compound, system, theory, remark, result
In-Ga-O in the amorphous phase (In:Ga at. ratio 2:1), "O atom (neighbours In at 2.12 Å (which has 5 O), In at 2.20 Å (6 O), In at 2.31 Å (6 O), In at 2.33 Å (5 O)), undefected host, quenched structure no. 1, broadening width 1 eV, energies corrected to reproduce the experimental peak in ZnO", r²SCAN with half a core hole, not checked against measurements; a learned potential made the glass, O K-edge σ_abs at peak 1 of 4 1.36 Mb; O K-edge absorption cross section at the 2nd of 4 peaks 1.20 Mb; O K-edge absorption cross section at the 3rd of 4 peaks 0.70 Mb; O K-edge XAS peak cross-section (peak 4 of 4) 0.49 Mb
gaseous GaCl3(NH3), name: amminetrichlorogallium, binary-encounter-Bethe (BEB) theory on G0W0 levels//ωB97X-D3(BJ), not checked against measurements, "σ_ion (total, electron impact, 12 eV) 0.284 Å²; σ_ion (total, electron impact, 15 eV) 2.55 Å²; σ_ion (total, electron impact, 20 eV) 6.25 Å²; σ_ion (total, electron impact, 30 eV) 11.2 Å²; σ_ion (total, electron impact, 50 eV) 15.1 Å²; σ_ion (total, electron impact, 70 eV) 15.9 Å²"